DFT results

compound	space group	case	theory	result
ordered Hf0.5Zr0.5PtGa2	#38	P = 4 GPa	r²SCAN	DOS within ~0.2 eV of E_F 0.331 states/eV per atom
MgZnO2	C2/m	at 5 GPa	r²SCAN	κ_l,avg (300 K) 12.57 W/m-K; isotopically pure lattice thermal conductivity κ_pure at 300 K, averaged over x, y and z 12.84 W/m-K